Calculations on Mg on Zr's site in monoclinic ZrO2 (space group P21/c) (net spin 1 μB at charge -1 and 0 μB at charge -2) with DD-r²SCAN (remark: one charge is never the lowest (negative U); the host also self-traps holes; such values missed their lab check) yield a vertical absorption energy for exciting a valence band electron to the defect at charge -1 of 2.97 eV. With r²SCAN ΔSCF on r²SCAN+rVV10 geometries, we obtain for a C atom (in C6H19HfInN3O2; bonded to 3 H and N; 1.3 Å above the adsorbate-free surface's top heavy atom) of the adsorbed product of the step In-O-H* + Hf(NMe2)4 → In-O-Hf(NMe2)3* + HNMe2 (earlier: InMe3 binds at O-H and loses Me as CH4, then H2O replaces the grafted group's Me with OH, releasing CH4 (twice)) on α-cristobalite SiO2(101) slab with single (Q3) silanols at a coverage of 4.9 nm⁻² (coverage 0.61 × 10¹⁴ cm⁻²) (remark: not checked against measurements; the product may have lower forms) a carbon 1s core-electron binding-energy shift relative to C bonded to 3 H and N in gaseous Hf(NMe2)4, averaged over 8 such atoms of -0.02 eV, a C 1s ΔEi, initial-state part, relative to C bonded to 3 H and N in gaseous Hf(NMe2)4, averaged over 8 such atoms of 0.66 eV and a C 1s CLS final-state contribution (ref. C bonded to 3 H and N, gaseous Hf(NMe2)4, mean over 8 such atoms) of -0.68 eV. With PBEsol ΔSCF on r²SCAN+rVV10 geometries, we obtain for an O atom (in CO; bonded to C, and to W of the surface) of the adsorbed product of the step Ni(CO)4 → Ni(CO)3* + CO* on clean W(110) surface (coverage 0.88 × 10¹⁴ cm⁻²) (remark: its lab check passed, but had no case like this; the product may have lower forms) an O 1s core-level binding energy relative to EF (calibrated against one experimental peak) of 531.16 eV. With LAK ΔSCF on r²SCAN geometries, we obtain for amorphous In-Ga-Zn oxide (In:Ga:Zn = 1:2:1) (defect-free, quenched sample 5) (remark: such values missed their lab check; a learned potential made the glass) a Δ(ΔBE) vs. crystalline In2O3 (mean O 1s BE minus mean In 3d BE) of 0.31 eV, a change in the mean core-level separation Eb(O 1s) − Eb(Ga 2p) compared with the β-Ga2O3 crystal of -0.17 eV and a Δ(ΔBE) vs. crystalline ZnO (mean O 1s BE minus mean Zn 2p BE) of -0.28 eV. With HSE06, we obtain for the H-Zr pair (H_i–Zr_Al) in corundum (aluminum oxide) (energetically preferred configuration in each charge state) (remark: not checked against measurements) a formation energy relative to the unstrained crystal at -1.5% hydrostatic volume strain, defect charge 0 of 322 meV, a formation energy relative to the unstrained crystal at +1.5% hydrostatic volume strain, defect charge 0 of -311 meV, an E_form(ε_biax = -2%) − E_form(ε_biax = 0), (001) plane, q = 0 of 887 meV, an E_form(ε_biax = +2%) − E_form(ε_biax = 0), (001) plane, q = 0 of -847 meV, a strain-induced shift in formation energy for the lowest-energy defect orientation, uniaxial stress along [100], -1% strain, q = 0 of 152 meV and a strain-induced shift in formation energy for the lowest-energy defect orientation, uniaxial stress along [100], +1% strain, q = 0 of -152 meV. With binary-encounter-Bethe (BEB) theory on Hartree-Fock orbitals with an ωB97M-V threshold, we obtain for gaseous SbMe2(NEt2) (name: (diethylamido)dimethylantimony) (remark: not checked against measurements) a total cross section for ionization by electron impact at 50 eV of 22.6 Å², a total cross section for ionization by electron impact at 70 eV of 23.6 Å², a total cross section for ionization by electron impact at 100 eV of 22.8 Å², a total cross section for ionization by electron impact at 200 eV of 17.7 Å², a total cross section for ionization by electron impact at 500 eV of 10.2 Å² and a total cross section for ionization by electron impact at 1000 eV of 6.16 Å². Calculations on C atoms randomly occupying interstitial sites in cubic CoSi2 (cobalt disilicide) (space group Fm-3m, no. 225) (2.9 per 100 lattice sites, begun near sites of Co, with those atoms pushed between the sites instead) with PBEsol yield a root mean square deviation (RMSD) of atomic positions from the lattice sites of 0.47 Å, a greatest principal strain in any simulation cell with respect to the perfect crystal of equal volume, uncertain by ≤2 points of 0.8 %, an average interstitial–Si coordination number of 4.5 and an average interstitial–Co coordination number of 0.1. Calculations on the N-Zr pair (N_i–Zr_Hf) in baddeleyite-type hafnia (charge +2, spin 1/2, about C1 symmetry, nucleus: Hf with 7 O at 2.03 to 2.26 Å and 1 N at 2.93 Å, 2.93 Å from the atom with the most spin) with r²SCAN on HSE06 geometries (remark: the isotropic part lacks core polarization) yield a ¹⁷⁷Hf isotropic hyperfine parameter a_iso of 22.5 MHz and an axial part (A∥ − A_iso)/2 of the ¹⁷⁷Hf hyperfine tensor of 1.64 MHz. Calculations on an extra Ni atom in FSG dielectric (SiOF) (7% F) (q = +1 e, Fermi level in mid-gap, arithmetic mean over the global-minimum sites of the cells) with r²SCAN+rVV10 on r²SCAN geometries (remark: not checked against measurements; the glass is a bond-switching model) yield an E_sol (ref. bulk Ni) of 2.50 eV and a solution energy relative to a free Ni atom of -2.35 eV. Calculations on Ge–O bond cleavage in GeH(SiH3)2-OH (a cluster model of SiGe) by HF2⁻ in aqueous solution (explicit solvation by 3 further H2O, 1 mol dm⁻³ etchant, by an associative mechanism) with ωB97M-V/SMD//B3LYP-D4 (remark: this method missed its lab check) yield a relative Gibbs energy of the pre-reactive complex (25 °C, separated reactants as zero) of 20.7 kJ mol⁻¹, a ΔG for forming the first intermediate, an adduct, from the separate reactants at 25 °C of 31.7 kJ mol⁻¹, a Gibbs free energy of TS2 (2 H transfers) relative to the separated reactants at 25 °C of 43.8 kJ mol⁻¹, a ΔG of the second intermediate vs. separated reactants (adduct, 25 °C) of 18.4 kJ mol⁻¹ and a Gibbs free energy of the product complex relative to the separated reactants at 25 °C of 3.2 kJ mol⁻¹. With rev-vdW-DF2, we obtain for oxygen ingress at the (10-11) face of ruthenium (weakest-bound atom of a 10.6 atoms/nm² O adlayer (7 per supercell), from its preferred adsorption site to its preferred subsurface site in the top 2.15 Å, others still adsorbed) (remark: not checked against measurements) an overall activation barrier Ea (not ZPE-corrected) of 2.61 eV, a ZPE correction to the activation energy of 0 eV and a frequency factor at 300 °C of 3.9e+12 s⁻¹. With r²SCAN with a full core hole, we obtain for an O atom (neighbours In at 2.05 Å (which has 5 O), In at 2.07 Å (6 O), In at 2.08 Å (5 O)) in amorphous oxide with a metal composition of In:Ga:Zn = 5:1:6 (quenched, defect-free, sample ID 5, 1 eV broadening applied, energy calibrant: measured ZnO peak) (remark: such values missed their lab check; a learned potential made the glass) a X-ray absorption onset E_onset at the O K edge (0.25 Mb criterion) of 531.37 eV, an O K-edge XAS centroid (528–548 eV) of 538.34 eV, an energy of the 1st of 4 peaks in the oxygen K-edge X-ray absorption spectrum of 533.1 eV, an energy position of oxygen K-edge XANES peak 2 of 4 of 535.1 eV, an energy of the 3rd of 4 absorption maxima at the oxygen K edge of 537.8 eV and an O K-edge XANES peak energy (peak 4 of 4) of 540.1 eV. With HSE06 on r²SCAN geometries, we obtain for a Zn atom (neighbours O at 1.98, 1.98, 2.00 and 2.04 Å; nearest metal In at 3.10 Å; 2.34 Å from the defect) at interstitial H (charge +1; as a hydroxyl; nearest metals Zn at 2.3 Å, Zn at 2.3 Å, In at 2.5 Å, In at 2.6 Å and In at 2.7 Å) in amorphous InZnO_x (In/Zn = 5/1) (remark: such values missed their lab check; a learned potential made the glass) a ⁶⁷Zn quadrupole coupling C_Q (eQV_zz/h) of -17.3 MHz and an electric field gradient asymmetry parameter of 0.24. With RPBE on rescaled rev-vdW-DF2 geometries, we obtain for O out-diffusion at the ferromagnetic Co(0001) surface (2 O adatoms per cell (4.2 per nm²), the least tightly bound one going from its lowest-energy absorbed state 2.15–4.3 Å deep to the lowest-energy one up to 2.15 Å deep, the rest staying on the surface) (remark: not checked against measurements; a lower route may have been missed) an overall activation barrier Ea (not ZPE-corrected) of 1.30 eV. With TASK on r²SCAN geometries, we obtain for InAlP2 (P-4m2) with Si on 12.5% of the In sites (1.4×10²¹ cm⁻³) (ordered alloy, periodic array of neutral dopants, at the undoped r2SCAN lattice, no spin-orbit coupling) (remark: not checked against measurements) an energy of the electron valley a fraction 0.21 from Γ toward Z, referenced to the CBM, undoped host of 0.108 eV, a shift on doping of the conduction valley located 0.21 of the way from Γ to Z relative to the conduction band minimum of 0.014 eV, a conduction valley energy at R relative to the CB edge, undoped host of 0.102 eV and a doping-induced change in the energy of the R-point electron valley above the conduction band edge of -0.040 eV. With RPBE at r²SCAN's lattice, we obtain for the vacancy-B pair (V_Mg–B_Mg) in MgO (magnesium oxide) (charge -1, Cs symmetry, local vibrational mode: the highest of 4) (remark: its lab check passed, but had no case like this) a harmonic vibrational frequency of 1234 cm-1.